DFT results

[r²SCAN] tetragonal Ta4Rh5Zn (P4/mmm): DOS at the Fermi level (SOC included) = 0.73 per eV per atom, spin-orbit-corrected cohesive energy E_coh = 6.30 eV/atom
[r²SCAN] hexagonal Ti6CP2 (P-62m): free-carrier plasma frequency = 1.88 eV, √⟨v_F²⟩ = 2.16 ×10⁵ m/s, product of resistivity and mean free path = 33.3 ×10⁻¹⁶ Ω m², minimum plasma energy ħω_p = 1.76 eV, ωp,max = 2.10 eV, resistivity scaling figure of merit ρλ for the best axis = 28.7 ×10⁻¹⁶ Ω m²